| Formula | Space group | Case | Theory | Frequency of the lowest Γ-point optical mode (negative values denote imaginary frequencies) [cm^-1] |
|---|---|---|---|---|
| ordered BeSn0.5Si0.5As2 | I-4 | -1.6% equibiaxial strain in (110) | hybrid DFT (HSE06) | 98.70 |
| hexagonal diamond silicon | - | +1% equibiaxial strain in (11-20) | PET-OMAD-S (machine-learned potential) | 90.18 |
| SnPbS3 | C2/m | at the lattice parameters of BaSnS3 | SevenNet-l3i5 (machine-learned potential) | -47.74 |
| Sr2NbO4 | I4/mmm | at 10 GPa | DFT-PBEsol | 111.3 |